DFT results

| Formula | Space group | Case | Method | Remark | Defect formation energy [eV] |
|---|---|---|---|---|---|
| Mo1 S1 Se1 | P3m1, No. 156 | neutral missing sulfur atom (site 4 of 4), pure-element reservoirs, 36-atom supercell | PBE+D3(BJ) | - | 3.4 |
| ordered Ge0.7Si0.3 | Imm2, No. 44 | neutral missing germanium atom (site 4 of 4), 30-atom simulation cell, Si-rich chemical potentials | optB86b-vdW | doubtful: it includes the strain energy of another functional's geometry | 2.1 |
| C7 Ge1 Si6 Sn2 | P3m1, No. 156 | neutral missing carbon atom (site 7 of 7), pure-element reservoirs, 48-atom supercell | SevenNet-l3i5 (machine-learned potential) | - | 2.9 |
| TaV4Mo | F-43m | neutral B interstitial, 24-atom cell, from the pure elements | PET-OMAD-S (machine-learned potential) | - | 0.5 |
| C1 Hf3 N3 Zr1 | Pmm2, No. 25 | neutral interstitial boron, pure-element reservoirs, 32-atom supercell | DFT-r2SCAN | doubtful: it includes the strain energy of another functional's geometry | 4.1 |
| Al1 Ga1 In4 Sb6 | Pm, No. 6 | neutral antimony-on-indium antisite defect (site 4 of 4), pure-element reservoirs, 24-atom supercell | DFT-PBE | doubtful | 1.1 |
| ordered Si0.5Ge0.25Sn0.25 | P3m1, No. 156 | neutral missing tin atom, pure-element reservoirs, 36-atom supercell | MACE-MPA-0 (machine-learned potential) | - | 2.0 |
| Cu1 P2 Y1 Zn1 | P3m1, No. 156 | neutral missing copper atom, pure-element reservoirs, 30-atom supercell | MACE-MPA-0 (machine-learned potential) | - | 0.5 |
| ordered Si0.5Sn0.5 | R-3m, No. 166 | neutral missing tin atom (next to 3 Si and 1 Sn), 32-atom simulation cell, Si-rich chemical potentials | SevenNet-0 (machine-learned potential) | - | 2.4 |
| K6 Mg1 O4 | P63mc, No. 186 | neutral potassium-on-magnesium antisite defect, pure-element reservoirs, 44-atom supercell | optB88-vdW | doubtful: it includes the strain energy of another functional's geometry | 4.5 |
| Sc2InN3 | Immm | neutral In vacancy, 30-atom cell, from the pure elements | DFT-PBE | doubtful: it includes the strain energy of another functional's geometry | 4.2 |
| zinc blende Si0.5Ge0.5 | F-43m, No. 216 | neutral silicon-on-germanium antisite defect, 32-atom simulation cell, Ge-rich chemical potentials | WC | doubtful: it includes the strain energy of another functional's geometry | -0.1 |